Compound, Symmetry, System, Theory, Remark, Result
low-density amorphous structure of InGaZnO4 at 5.53 grams per cubic centimetre, -, "Zn atom (with a share of the trapped electrons; neighbours O at 2.03, 2.05 and 2.09 Å; nearest metal In at 2.57 Å; 2.01 Å from the defect) at an O vacancy holding one H (charge -1; as H on metal; the missing O was bonded to 3 In and 1 Zn; nearest metals In at 1.7 Å, Zn at 2.0 Å, In at 2.5 Å, In at 2.7 Å and In at 2.8 Å)", HSE06 ΔSCF on r2SCAN geometries, "not checked against measurements; a learned potential made the glass; it may ionize in a larger cell; metals trap two of the electrons, and in HSE06 such forms are almost never as stable as charge +1; without the cell's charged background, about 0.2 eV higher per unit of positive charge", Zn 2p core-level binding energy shift relative to the Zn average in the defect-free film 0.03 eV
Ga-substituted 3C-SiC (F-43m) at a doping level of 1.5×10²¹ atoms/cm³ (3.12% of Si lattice positions), -, "neutral dopants in a periodic supercell, undoped r2SCAN lattice parameters, without SOC", HSE06 on r2SCAN geometries, this method missed its lab check, theoretical doping-induced band gap change between the host-like band edges -0.066 eV
isolated Cu adatom at a close-packed step edge of Ag(100), -, -, RPBE, the same calculation in r2SCAN+rVV10 missed its lab check on barriers, "upper-terrace surface diffusion activation energy, hop mechanism 0.525 eV; activation energy for adatom hopping along the foot of the step 0.341 eV; hopping barrier for interlayer transport down the step, measured from the upper-edge site 0.601 eV; Ehrlich-Schwoebel (ES) barrier, hopping mechanism, as descent saddle minus terrace saddle 0.112 eV; step-down diffusion barrier via atomic exchange, relative to the upper-edge site 0.284 eV; excess energy of the exchange-descent transition state over the terrace-diffusion transition state -0.204 eV"
4H-SiC, P63mc, "Gd on Si's site, on the 2a site with 4 C neighbours at a mean 1.88 Å", HSE06, the host's gap may be too narrow; not checked against measurements; 4f levels left out, (+/0) thermodynamic transition level above the valence band edge 0.30 eV; (+/0) thermodynamic transition level below the conduction band edge 2.84 eV; (0/-) thermodynamic transition level above the valence band edge 0.80 eV; (0/-) thermodynamic transition level below the conduction band edge 2.34 eV
single Zr vacancy at the mixed Al/Zr-terminated ZrAl(111) surface (CrB type), -, "bulk-terminated, minimum-surface-energy termination", RPBE, the same calculation in r2SCAN missed its lab check on pure metals' adatoms; its lowest form is Al vacancy plus Al on Zr's site; a lower path may exist; uses lower magnetic states in which it wasn't relaxed, "migration energy barrier transverse to [10-1] 1.86 eV; Ea of diffusion ⊥ [10-1], formation energy included, stoichiometric crystal at 300 °C 2.63 eV; migration energy perpendicular to [10-1] referenced to the lowest metastable state on the path 1.60 eV"
wurtzite AlN, P63mc, "C on N's site next to interstitial H, charge +1, spin 1/2, about Cs symmetry, nucleus: N with 4 Al at 1.87 to 1.90 Å, 3.03 Å from the atom with the most spin, mean of 2 alike", HSE06, -, ¹⁴N isotropic hyperfine coupling constant 3.89 MHz; ¹⁴N dipolar HFCC A_dip (A∥ = A_iso + 2A_dip) 2.93 MHz; CQ(¹⁴N) 0.24 MHz; EFG asymmetry parameter η 0.78; atomic spin population (Voronoi partitioning) 0.052 electrons; site-projected net spin of s character (PAW sphere) 0.002 electrons
reaction RhH(PF3)4(g) + SiH4(g) → RhSi(s) + 4 PF3(g) + 5/2 H2(g), -, -, optB88-vdW//rev-vdW-DF2, "this method missed its lab check, putting depositions too far uphill", ΔE_elec of reaction 0.22 eV; Gibbs free energy of reaction at 200 °C and 1 bar partial pressure of each gas -3.11 eV; Gibbs free energy of reaction at 300 °C and 1 bar partial pressure of each gas -3.73 eV; Gibbs free energy of reaction at 400 °C and 1 bar partial pressure of each gas -4.35 eV
a-In–Ga–Zn–O with cation ratio In:Ga:Zn = 3:1:2, -, "O atom (bonded to 3 In and 1 Zn; 2.53 Å from the defect) at interstitial H (charge -1; as a hydroxyl; nearest metals In at 2.6 Å, In at 2.7 Å, In at 3.0 Å, In at 3.0 Å and In at 3.1 Å)", HSE06 on r2SCAN geometries, "such values missed their lab check; a learned potential made the glass; the structure isn't a minimum in HSE06; it may ionize in a larger cell; metals trap two of the electrons, and in HSE06 such forms are almost never as stable as charge +1; includes a lasting rearrangement of the glass", ¹⁷O quadrupole coupling constant (C_Q) -1.71 MHz
aqueous cleavage of the Sb-O bond of Sb(OH)2-OSb(OH)2 (a cluster model of the native oxide of a III-V compound of Sb) by acid hydrolysis with H3O⁺, -, "3 additional explicit H₂O, etchant at 1 mol L⁻¹, associative reaction path", PBE0-D3(BJ)/SMD//B3LYP-D4, "this method missed its lab check; in ωB97M-V/SMD it lies below a neighboring minimum, so is no barrier from that side; probably too high, as the hydronium must stay beside the bond", Gibbs free energy of the first transition state (Sb-O bond formation) relative to the separated reactants at 25 °C 10.4 kJ/mol
O-loss channel forming ReOCl3⁻ in DEA to gaseous ReO2Cl3, -, -, ωB97M-V//ωB97X-D3(BJ), not checked against measurements; far from the other functionals, thermochemical reaction threshold ΔE(0 K) 1.40 eV
cobalt metal, P63/mmc, "(0001) cleavage through a layer of substitutional Ni on Co sites, Ni coverage 4.78 atoms nm⁻² or 1 per 4 primitive 1×1 cells, no net cell charge, cleavage through a 1.98 Å interlayer gap", RPBE on rescaled PBEsol geometries, the same calculation in PBEsol missed its lab check, "E_seg per Ni atom (bulk → relaxed cleavage surface, negative values weaken cohesion) -0.07 eV; relaxed (W_sep − W_sep,pure)/W_sep,pure -1.3 %"
boron nitride, F-43m, under [111] uniaxial tensile stress, PBEsol, not checked against measurements, critical engineering strain εc at peak tensile stress 10.6 %
amorphous In-Ga oxide (In:Ga = 3:1), -, "O atom (bonded to 2 In and 1 Ga; 2.48 Å from the defect) at interstitial H (charge -1; as H on metal; nearest metals Ga at 1.7 Å, In at 1.7 Å, Ga at 2.6 Å, In at 2.9 Å and In at 3.4 Å)", HSE06 on r2SCAN geometries, such values missed their lab check; a learned potential made the glass; usually not the lowest form at this charge; includes a lasting rearrangement of the glass, ¹⁷O quadrupole coupling constant (C_Q) 5.93 MHz
W at a (10-13)[1-210] STGB in hcp Ru, -, "substitutional solute on the Ru site, 4.5 atoms nm⁻²", r2SCAN, -, smallest distance between two W atoms 2.70 Å; shortest W–Ru interatomic distance 2.74 Å; tungsten solute charge by Bader partitioning 0.72 e; normal expansion relative to the clean grain boundary 0.05 Å
reaction PbI2(g) → PbI(g) + I(g), -, -, ωB97M-V//ωB97X-D3(BJ), not checked against measurements, BDE at 0 K 2.17 eV
F-atom loss on electron ionization of gaseous SnF2Br (products: SnFBr⁺ + F + 2 e⁻), -, -, PBE0-D3(BJ)//ωB97X-D3(BJ), not checked against measurements, thermochemical reaction threshold ΔE(0 K) 12.80 eV